Simulation summary

* ScMgCsSe₂S in Cmcm, gap: HSE06: the Bethe-Salpeter equation (on r²SCAN's bands, from HSE06's gap) excitation energy of the lowest bright exciton (using the HSE06 band gap) 2.52 eV
* Hf₇PdO₁₆ in Cc, gap: HSE06: the Bethe-Salpeter equation (on r²SCAN's bands, from HSE06's gap) excitation energy of the lowest bright exciton (using the HSE06 band gap) 2.55 eV
* Rb₃₁GaB₂F₈Br₂₄Cl₆ in R3m, gap: HSE06: the Bethe-Salpeter equation (on r²SCAN's bands, from HSE06's gap) excitation energy of the lowest bright exciton (using the HSE06 band gap) 3.40 eV
* Rb₃Mg₃CH₃Br₈ in Ama2, gap: HSE06: the Bethe-Salpeter equation (on r²SCAN's bands, from HSE06's gap) excitation energy of the lowest bright exciton (using the HSE06 band gap) 4.38 eV